Simulation summary

the gas-phase reaction Al(C2H5)2Cl → Al(C2H5)Cl + C2H5 | ωB97M-V//PBE0-D3(BJ) (remark: not checked against measurements) | enthalpy of reaction at 298 K: 328.6 kJ/mol
gas-phase reaction Rh(C2H4)2Cp → Rh(C2H4)Cp + C2H4 | optB88-vdW//PBE0-D3(BJ) (remark: not checked against measurements) | enthalpy of reaction at 298 K: 169.0 kJ/mol
the gas-phase reaction SbH2(NHtBu) → SbH + tBuNH2 | r2SCAN-D4//PBE0-D3(BJ) (remark: not checked against measurements) | enthalpy of reaction at 298 K: 67.7 kJ/mol
gas-phase reaction AsH2(NHMe) → AsH + MeNH2 | ωB97M-V//PBE0-D3(BJ) (remark: not checked against measurements) | enthalpy of reaction at 298 K: 121.9 kJ/mol | Gibbs free energy change of the reaction at 298 K and 1 bar: 79 kJ/mol | Gibbs free energy change of the reaction at 500 K and 1 bar: 50 kJ/mol | Gibbs free energy change of the reaction at 700 K and 1 bar: 21 kJ/mol
gas-phase reaction Al(EtCp)(CH3)2 → Al(CH3)3 + cyclo[C(CH2)CHCHCHCH] | ωB97M-V//PBE0-D3(BJ) (remark: not checked against measurements) | enthalpy of reaction at 298 K: 158.0 kJ/mol
gas-phase ligand exchange Cu(iPr-amd) + Al(CH3)3 → Cu(CH3) + Al(iPr-amd)(CH3)2, iPr-amd: N,N'-diisopropylacetamidinate | ωB97M-V//ωB97X-D3(BJ) (remark: not checked against measurements) | ΔH_rxn at 298 K: -123.4 kJ/mol | reaction free energy ΔG at 100 °C and 1 bar: -113.3 kJ/mol | reaction free energy ΔG at 200 °C and 1 bar: -110.9 kJ/mol | reaction free energy ΔG at 300 °C and 1 bar: -108.6 kJ/mol | reaction free energy ΔG at 400 °C and 1 bar: -106.3 kJ/mol
gas-phase reaction Al(CH3CH(CH2)CH3)2Cp → Al(CH3CH(CH2)CH3)Cp + CH3CH(CH2)CH3 | CCSD(T)//PBE0-D3(BJ) (remark: not checked against measurements) | enthalpy of reaction at 298 K: 308.6 kJ/mol
the gas-phase abstraction Ru(C2H5)Cp(CO)2 + CH3 → Ru(CH3CH)Cp(CO)2 + CH4 | r2SCAN-D4//ωB97X-D3(BJ) (remark: the same calculation in ωB97M-V missed its lab check on transition metals' reaction enthalpies) | ΔH_rxn at 298 K: -37.5 kJ/mol
gas-phase reaction Al(CH3CH(CH3)O)(CH3)2 → Al(CH3)2 + CH3CH(CH3)O | CCSD(T)//PBE0-D3(BJ) (remark: not checked against measurements) | enthalpy of reaction at 298 K: 501.3 kJ/mol
gas-phase reaction CH3CH(OH)CH2NCH2 → CH2CHCH2NCH2 + H2O | RPBE//PBE0-D3(BJ) (remark: not checked against measurements) | enthalpy of reaction at 298 K: 43.6 kJ/mol
protolytic elimination of HCl from SnCl2 + N2H4 to form Sn(NH2NH)Cl in the gas phase | PBE0-D3(BJ)//ωB97X-D3(BJ) | ΔH_rxn at 298 K: 75.5 kJ/mol
gas-phase reaction AlI3 → AlI2 + I | r2SCAN+rVV10//PBE0-D3(BJ) (remark: not checked against measurements) | enthalpy of reaction at 298 K: 310.4 kJ/mol